DFT results

formula  system  functional  remark  E_ads of the unreacted molecule (negative = bound) [eV]  net reaction energy including product desorption, from separated reactants to separated products [eV]  reaction energy excluding product desorption (separated reactants to adsorbed products) [eV]  E_des (product) [eV]
α-cristobalite SiO2(101) with 4.9 single Si-OH groups per nm²  reaction O-Cu(hfac)* + H2O → O-Cu(OH)* + Hhfac (co-reactant's ligand exchange; following O-H* + Cu(hfac)2 → O-Cu(hfac)* + Hhfac; the grafted Cu is bonded to one O of the surface), 1.63 nm² cell  r2SCAN+rVV10  not checked against measurements  -1.06  0.94  0.33  0.61